The reaction SiMe3(NMe2) → SiMe3* + NMe2* (SiMe3(NMe2) = (dimethylamino)trimethylsilane) on amorphous Al2O3 with a surface F density of 7.2 nm⁻² (1.11 nm² cell) was studied in r2SCAN+rVV10 (remark: one patch of a glass that a learned potential made; the slab has a lower form), where its Bader charge of the reacting Al atom at the transition state equals 2.56 e, its Bader charge of the reacting F atom at the transition state equals -0.91 e, its Bader charge of the reacting Si atom at the transition state equals 2.98 e and its Bader charge of the reacting N atom at the transition state equals -1.47 e.